Calculated properties

bixbyite indium oxide (space group Ia-3), molybdenum substitutional on indium (Mo_In), charge +1, spin 1, on the In site with 6 O at a mean 2.19 Å, about C2 symmetry, nucleus: In with 6 O at 2.12 to 2.30 Å, 3.39 Å from the atom with the most spin, mean of 2 alike by PBEsol on HSE06 geometries -> quadrupole coupling eQVzz/h of ¹¹⁵In -85.2 MHz, net spin on the atom (in its Voronoi cell) 0.007 electrons